Computed values

| Formula | Symmetry | Case | Method | Remark | Isotropic ⁸⁷Sr hyperfine coupling a [MHz] | Axial ⁸⁷Sr hyperfine coupling b (A∥ = a + 2b) [MHz] |
|---|---|---|---|---|---|---|
| monoclinic HfO2 | P21/c | Sr on Hf's site next to W on Hf's site, charge -1, spin 1/2, about C1 symmetry, nucleus: Sr with 7 O at 2.28 to 2.46 Å, part of the defect, 3.32 Å from the atom with the most spin | PBEsol on HSE06 geometries | the isotropic part lacks core polarization | -2.09 | -0.30 |